{"formula": "Fe8Co", "sg": "I4/mmm", "case": "(110) surface plane", "xc": "DFT (r2SCAN)", "surface formation energy [J/m^2]": 2.6}
{"formula": "carbon dioxide", "sg": "R-3c", "case": "(10-14) surface plane", "xc": "r²SCAN+rVV10", "surface formation energy [J/m^2]": 0.1}